compound & space group & system & functional & remark & result \\
\hline
Cd$_7$S$_6$Se & R3m, no. 160 & $\mathrm{V_{S}}^{0}$ defect (site 4 of 6), 42-atom cell, from the pure elements & DFT (r2SCAN) & - & formation energy 3.10 eV \\
Y$_4$C$_5$ & Pbam, no. 55 & $\mathrm{La_{Y}}$ defect (5-fold site), 1 in 16 & DFT-PBEsol & doubtful: the cells may differ in a second way, such as a distortion that only some of them made, so their differences needn't come from the stated change & electronic density of states near the Fermi level (within about 0.4 eV) 0.337 states/eV per atom \\
AlIn$_5$Ga$_6$O$_{18}$ & P1, no. 1 & - & DFT (r2SCAN) & - & strong optical absorption onset E$_{onset}$ at 10 μm⁻¹ 3.854 eV; reflectivity at 589 nm 8.864 %; refractive index at 589 nm 1.848; extinction coefficient at 589 nm 0.000; refractive index at 193 nm 1.770; extinction coefficient at 193 nm 0.463 \\
In$_5$GaP$_3$As$_3$ & Cm, no. 8 & - & hybrid DFT (HSE06) & - & calculated largest energy gap near the Fermi level 0.903 eV; calculated HOMO-LUMO gap 0.903 eV \\
NbV2C2 & R-3m & neutral V vacancy, 35-atom cell, from the pure elements & hybrid DFT (HSE06) & doubtful: it includes the strain energy of another functional's geometry & formation energy 4.30 eV \\
AgNCO & P21/m & - & r2SCANh & - & calculated largest energy gap near the Fermi level 4.161 eV; calculated HOMO-LUMO gap 4.161 eV \\
K$_4$Ta$_3$BiO$_{12}$ & Im$\bar{3}$m, no. 229 & $\mathrm{V_{O}}^{0}$ defect (next to 2 Ta), 40-atom cell & hybrid DFT (HSE06) & doubtful: the cell's symmetry or starting geometry may have kept it from a lower structure & calculated largest energy gap near the Fermi level 1.568 eV; calculated HOMO-LUMO gap 0.000 eV \\
TiAlV$_2$C$_4$(010) slab & C2/m, no. 12 & 4.4 Å film & DFT (r2SCAN) & doubtful: the cells may differ in a second way, such as a distortion that only some of them made, so their differences needn't come from the stated change & surface energy γ 3.29 J/m^2 \\